Pt2B, (10-11) film, thickness: approx. 10 Å
functional: WC
work function Φ: 5.1 eV

Y6BSe3S2 (No. 12), (010)-oriented surface, film 17.6 angstroms in thickness
functional: HISS
work function Φ: 2.3 eV

Ti2Pd2In (P4/mbm), (100) surface, 3.7 Å film
functional: PBEsol
work function Φ: 4.1 eV

TiTaCu (P4/nmm), (100) surface, 9.5 Å film
functional: HSEsol
work function Φ: 3.6 eV

SrCuGaSi2 (No. 119), (100)-oriented surface, film 4.3 angstroms in thickness
functional: HSEsol
remark: doubtful
work function Φ: 3.6 eV

Zr2PtSi2 (No. 71), (100)-oriented surface, film 3.8 angstroms in thickness
functional: r²SCAN
work function Φ: 4.0 eV

Sr2Ni3, (110) film, thickness: approx. 9 Å
functional: vdW-DF2
work function Φ: 3.2 eV

Sc3NiAl5 (P-62m), (10-10) surface, 17.3 Å film
functional: HSE06
work function Φ: 3.9 eV